Calculated properties

RPBE//rev-vdW-DF2 predicts that Ru(dmbd) adsorbed on Al/Ru-terminated RuAl(110) (dmbd: 2,3-dimethylbutadiene) (remark: the same calculation in rev-vdW-DF2 missed its lab check) has a formation energy with Ru(s), CH₄(g) and H₂(g) as reference states of 6.56 eV.
DFT-r2SCAN gives antimony solute at the Σ5 (310)[001] coincidence-site-lattice symmetric tilt boundary in bcc molybdenum (substituting for Mo 1.2 Å from the boundary plane, one solute atom per 0.78 nm²) (remark: this method missed its lab check) an impurity segregation energy with respect to the substitutional position in bulk Mo (negative = attractive) of -0.65 eV.
RPBE//rev-vdW-DF2 predicts that CH3O adsorbed on Rh(100) (remark: the same calculation in rev-vdW-DF2 missed its lab check) has a formation energy relative to CH₄(g), H₂O(g) and H₂(g) of 1.45 eV.
r²SCAN+rVV10 predicts that the reaction Zn-O + NH3 → Zn-NH2 + H-O of one molecule with one Zn-O bond in amorphous-phase InGaZnO₄ (at one 2.01 Å bond picked as typical, with the attacked Zn bonded to 4 O, and the leaving O to 2 Zn and 2 In at angles of 107°, 118° and 127° to the bond) (remark: a learned potential made the glass; other bonds change too) has a ZPVE contribution to the reactant-complex energy (w.r.t. the infinitely separated molecule and glass) of 0.11 eV.
HSE06-D3(BJ)//r²SCAN+rVV10 with a CCSD(T) cluster correction gives the reaction Ge2H5* + H* → GeH2* + GeH4(g) (elimination from an adsorbed fragment; the group's GeH3 leaves with the other site's H, and its Ge atom bonds to that site) at the two atoms of one dimer (Ge-Ge2H5 and Ge-H) on otherwise hydrogen-terminated Si(001)-2×1 surface (2.36 nm² cell) (remark: not checked against measurements; other bonds change too) a reaction energy to the separated products of 1.68 eV, a reaction energy to the adsorbed products, before desorption of 1.39 eV and a desorption energy E_des of the gaseous product of 0.30 eV.
HISS + one-dimensional multiphonon theory with HSE06 coupling predicts that Ni at the Ti position in anatase TiO₂ (net spin 1 μB at charge +1 and 0 μB at charge 0) (remark: the same atoms are lower as another defect; a lower electronic state was found; other routes probably dominate; such values missed their lab check badly, and real capture can be far faster) has a σn (direct multiphonon, 300 K, q = +1) of 5.5e-23 cm².
optB88-vdW//rev-vdW-DF2 predicts that CH on the Si-terminated tetragonal WSi₂(112) surface at an initial O coverage of 12.1 atoms/nm² (1.24 nm² cell) (remark: the same calculation in rev-vdW-DF2 missed its lab check on clean surfaces; the surface itself rearranges; the layer rearranges into a higher form than its reference, and a lower one may exist; may include a further rebuilding of the surface) has a reaction energy of formation from gaseous CH₄ and gaseous H₂ of 1.49 eV and an E_ads − E_ads(clean surface), positive if weaker of 0.73 eV.
PBEsol ΔSCF on r²SCAN+rVV10 geometries gives a C atom (bonded to 3 H and N; one of 8 alike) of intact adsorbed Hf(NMe2)4 on HfO₂(1̄11) (monoclinic, hydroxylated, 2.3 terminal OH + 2.3 bridging OH + 2.3 H₂O per nm²) (coverage 0.76 per nm²) (remark: not checked against measurements; at best metastable, as a reacted form is lower; a bond of the surface opens) a core-level C 1s binding-energy shift relative to C bonded to 3 H and N in gaseous Hf(NMe2)4, a mean over 8 such atoms of -0.89 eV.
DFT-r2SCAN gives a Zn atom (bonded to 4 O; 3.77 Å from the defect) at interstitial H (charge +1; as a hydroxyl; nearest metals In at 2.6 Å, In at 2.7 Å, In at 2.7 Å, Zn at 2.8 Å and In at 2.9 Å) in amorphous In-Zn oxide (In:Zn = 2:1) (remark: not checked against measurements; a learned potential made the glass; includes a lasting rearrangement of the glass; without the cell's charged background, about 0.2 eV higher per unit of positive charge; with the core hole its sign may differ) an initial-state Zn 1s binding energy relative to the average for zinc in the defect-free film of 0.41 eV and an initial-state zinc 1s core-electron binding energy minus that of the same atom without the defect of -0.13 eV.
r²SCAN+rVV10 with HSE06 band edges predicts that Ni on Mo's site in 2H-MoTe2 (P63/mmc) (remark: a charge may not be stable; a further charge may be stable; this method missed its lab check) has a maximum stable charge state of 2 e.
HSE06 ΔSCF on r²SCAN+rVV10 geometries gives a C atom (in C2H6GaO; bonded to 2 H, C and Ga) of the adsorbed product of the step O-GaEt2* + H2O → O-GaEt(OH)* + C2H6 (earlier: GaEt3 binds at O-H and loses Et as C2H6) on hydroxylated bixbyite In2O3(111), with 3.4 bridging OH per nm² (coverage 0.56 per nm²) (remark: not checked against measurements; the product may have lower forms) a core-level C 1s binding-energy shift relative to C bonded to 2 H, C and Ga in gaseous GaEt3 of -1.07 eV.
rev-vdW-DF2 gives the Zn_5 cluster on a 1T-HfS₂ monolayer (unreacted with the surface) (remark: the same calculation in r2SCAN+rVV10 missed its lab check) an E(heaped or upright) − E(flat-lying) of 0.38 eV.
optB88-vdW//rev-vdW-DF2 predicts that RuO(chd)* → RuO* + chd* on the Ru(0001) surface (chd: 1,3-cyclohexadiene) (remark: the same calculation in rev-vdW-DF2 missed its lab check; an adsorbate's ring lies on the surface, and has nearly left its metal; the barrier may be too low, as DFT didn't follow the whole path) has a forward barrier Ea,fwd, referenced to the adsorbed reactant of 0.91 eV.
DFT-HSE06 gives a Si vacancy with added 4 H near the interface of HfSiO₄ on Si(001) (3.1 Å into the Si from interface 1, the upper (001) face of Si against HfSiO4) (remark: one site in one model; shallow levels aren't counted) a stable charge state throughout the Si band gap of 0.00 e.
PBEsol ΔSCF on r²SCAN geometries predicts that an O atom (bonded to 1 Si at 1.58 Å and 1 Al at 1.74 Å with an angle of 142°; bonded to the added Al; 3.6 Å into the amorphous SiO2 from the electrode's outer plane) at Al on Si's site (3.0 Å into the amorphous SiO2 from the electrode's outer plane) in a stack of amorphous SiO2 between W(110) electrodes with 1.8 more O per nm² (remark: atoms' shifts narrowly missed their lab check; one small model of the interface; the stack has a lower, rebuilt form; includes a wider rearrangement of the stack; the oxide's binding energies are probably too high) has an O 1s BE (vs. EF, calibrated to one measured line) of 531.61 eV.
DD-RSH-CAM predicts that Cd at the In position in InAlP₂ (P4̄m2, no. 115) (remark: this charge state isn't settled) has a shortest Cd–P separation, defect charge 0 of 2.53 Å, a distance of the Cd atom from the lattice site, charge 0 of 0.06 Å, a shortest Cd–P separation, defect charge -1 of 2.55 Å and a distance of the Cd atom from the lattice site, charge -1 of 0.00 Å.